{"compound": "Nb2Co3Al intermetallic", "space_group": "P4/mmm, #123", "method": "TPSS", "remark": "doubtful: it includes the strain energy of another functional's geometry", "ΔE_f [eV per atom]": -0.3}
{"compound": "Pd5Cu4 intermetallic", "space_group": "I4/mmm, #139", "system": "+1% biaxial strain in the (100) plane", "method": "hybrid DFT (HSE06)", "density of states within about 0.2 eV of the Fermi energy [states/eV per atom]": 0.328, "strain energy E_s [meV/atom]": 1.946, "mean in-plane stress (negative in compression) [GPa]": 2.252}
{"compound": "Ni8As2P", "space_group": "C2/m, #12", "system": "-0.8% biaxial strain in the (001) plane", "method": "PBEsol+DMFT", "largest long-lived d-shell local moment in the paramagnetic state [μ_B]": 0.060, "largest equal-time local magnetic moment of any d shell [μ_B]": 0.989, "QP mass enhancement": 1.377}
{"compound": "LuAgSSe", "space_group": "C2/m", "method": "PET-OMat-S+D3(BJ) (machine-learned potential)", "ΔE_f [eV per atom]": -1.3}
{"compound": "NpAsS", "space_group": "P4/nmm, #129", "system": "+1.5% biaxial strain in the (001) plane", "method": "DFT (PBEsol)", "ε_⊥ (normal to the (001) plane) [%]": -0.570}
{"compound": "V2Pd2GeSi", "space_group": "Pmc21", "method": "DFT (PBEsol)", "mean atomic volume [Å3/atom]": 14}
{"compound": "TiAg6Al5 intermetallic", "space_group": "Cmmm, #65", "system": "+1.5% biaxial strain in the (001) plane", "method": "WC", "density of states within about 0.4 eV of the Fermi energy [states/eV per atom]": 0.454}
{"compound": "hafnium scandium phosphide (Hf3ScP2)", "space_group": "P-4m2, #115", "method": "PET-OMat-S (machine-learned potential)", "lowest ω_opt(Γ) (< 0 if imaginary) [cm^-1]": 91.45}
{"compound": "barium calcium oxide (BaCaO2)", "space_group": "P4/nmm, #129", "method": "DFT (r2SCAN)", "mean atomic volume [Å3/atom]": 19}
{"compound": "iron cobalt nitride (Fe4Co4N)", "space_group": "I4/mmm, #139", "method": "DFT (r2SCAN)", "magnetization M [μB/atom]": 2.0}
{"compound": "indium gallium phosphide (InGa3P4)", "space_group": "P-4m2, #115", "method": "GW (G₀W₀@PBE)", "computed band gap [eV]": 2.0}
{"compound": "CsAuTeSe2", "space_group": "C2/c, #15", "method": "DFT (PBEsol)", "unit-cell parameter a [Å]": 6.764, "b-axis lattice constant [Å]": 12.98, "lattice parameter c [Å]": 7.635, "calculated density [g/cm3]": 6.411, "average nearest-neighbor distance [Å]": 2.685, "cell angle beta (conventional cell) [degrees]": 108.1}
{"compound": "MgVO3", "space_group": "Cmcm", "system": "-3% biaxial strain in the (010) plane", "method": "hybrid DFT (HSE06)", "onset of the high-absorption region (α ≥ 10/μm) [eV]": 4.334, "power reflection coefficient at 589 nm [%]": 8.148, "n at 589 nm": 1.799, "589 nm extinction coefficient": 0.000, "n at 193 nm": 2.138, "193 nm extinction coefficient": 0.002}
{"compound": "Sn2SSeTe2", "space_group": "C2", "system": "C2 order with 100% unlike pairs", "method": "hybrid DFT (HSE06)", "computed band gap [eV]": 1.0}
{"compound": "TaMn2Ga", "space_group": "P4/mmm", "system": "+3.6% biaxial strain in the (001) plane, other dimensions held", "method": "DFT (PBEsol)", "magnetization M [μB/atom]": 0.5}
{"compound": "RuNi3Co2 intermetallic", "space_group": "P3m1, #156", "method": "DFT (PBEsol)", "mean atomic volume [Å3/atom]": 11}
{"compound": "LaCuO2", "space_group": "P63/mmc", "method": "SevenNet-0 (machine-learned potential)", "ΔE_f [eV per atom]": -2.4}
{"compound": "Fe2Pt3Mn2 intermetallic", "space_group": "C2/m, #12", "method": "MACE-MPA-0 (machine-learned potential)", "remark": "not the ground state", "mean atomic volume [Å3/atom]": 14}
{"compound": "MgCd3Zn2Se6", "space_group": "Cm", "system": "-1% biaxial strain in the (001) plane", "method": "DFT (r2SCAN)", "unit-cell parameter a [Å]": 15.45, "b-axis lattice constant [Å]": 4.153, "lattice parameter c [Å]": 10.13, "calculated density [g/cm3]": 5.122, "average nearest-neighbor distance [Å]": 2.519, "shortest Mg nearest-neighbour distance [Å]": 2.541}
{"compound": "CAuClSe", "space_group": "Cmcm, #63", "method": "r2SCAN+rVV10", "CBM effective mass [m_e]": 0.82}
{"compound": "TaPtCu2 intermetallic", "space_group": "Pmmn, #59", "method": "OFR2", "remark": "doubtful: it includes the strain energy of another functional's geometry", "ΔE_f [eV per atom]": -0.3}
{"compound": "B2SbAs", "space_group": "P-4m2, #115", "method": "DFT (PBEsol)", "second-order elastic constant C13 [GPa]": 67.88, "second-order elastic constant C33 [GPa]": 229.2, "second-order elastic constant C44 [GPa]": 118.7, "isotropic Poisson ratio (VRH)": 0.172, "empirically estimated Vickers hardness [GPa]": 15.30, "longitudinal sound velocity v_l (polycrystalline) [km s⁻¹]": 6.662}
{"compound": "vanadium tin sulfide (VSn2S6)", "space_group": "C2/m, #12", "method": "r2SCAN+D3(BJ)", "mean atomic volume [Å3/atom]": 21}
{"compound": "thallium indium selenide (TlInSe)", "space_group": "C2/m, #12", "system": "+0.5% biaxial strain in the (001) plane", "method": "DFT-LDA", "mean atomic volume [Å3/atom]": 28}